DFT results

r²SCAN+U run on orthorhombic lithium cobalt protactinium oxide (LiCoPaO₄) (Imma, orthorhombic) finished: mean spins with what they induce (Co) = 3 μB
r2SCAN run on VCr2Ir3 (Cmmm) finished: mean spins with what they induce (Cr) = 2.32 μB